[r2SCAN+rVV10] Ba6CaZr(BO3)6 (R-3), (11-20) surface (remark: about 1.6 eV more on a face of like energy): semilocal ionisation potential IP = E_vac − EV = 3.96 eV, semilocal electron affinity χ = E_vac − EC = -0.82 eV